Simulation summary

When NiIrSi₂(010) surface in Pmc2₁ (t_film = 6.0 Å) is calculated with DFT (r2SCAN), the electron work function is 4.81 eV. We ran DFT-PBE on the (100) surface of Ni2GeSi in P21 (9.2 Å film) and found that its electron work function is 4.58 eV. We ran DFT-PBEsol on dihafnium sulfide(101̄0) surface in P6₃/mmc (t_film = 5.9 Å) and found that its electron work function is 4.03 eV. We ran DFT-PBE on the (110) surface of Fe2CoNi in P4/mmm (6.2 Å film) and found that its electron work function is 4.77 eV. When a sheet of NbSSe in P63mc (4 layers) is calculated with DFT (LDA), the electron work function is 6.07 eV. When Al₃Cu₃Ru₄(100) surface in C2/m (t_film = 7.3 Å) is calculated with DFT-PBEsol (remark: doubtful: the cells may differ in a second way, such as a distortion that only some of them made, so their differences needn't come from the stated change), the electron work function is 4.11 eV. We ran DFT-PBE on RuWAl(112̄0) surface in P3m1 (t_film = 5.7 Å) and found that its electron work function is 4.27 eV. When MnP-type SnPd(100) surface (t_film = 12.3 Å) is calculated with DFT-PBEsol, the electron work function is 4.45 eV.